First-principles data

r²SCAN run on Pt5Au [P4/mmm], -2.4% biaxial strain in the (001) plane finished: unit cell dimension a = 2.726 Å, cell parameter along the c axis = 12.47 Å, calculated density = 21.01 g cm⁻³, nearest-neighbor distance averaged over all atoms = 2.726 Å, shortest Pt–neighbor distance in the first coordination shell = 2.726 Å, largest Pt–ligand distance in the first coordination shell = 2.907 Å